First-principles data

| Crystal | Space group | Method | States at the Fermi level [per eV per atom] |
|---|---|---|---|
| Np2PaRb3Se6 | #12 | r2SCAN+rVV10 | 0.45 |